PBEsol run on intermetallic NbPt2Cu (Pmmm, orthorhombic) finished: formation enthalpy = -0.50 eV atom⁻¹
LDA run on ZrSn2Te6 (R-3) finished: formation enthalpy = -0.32 eV atom⁻¹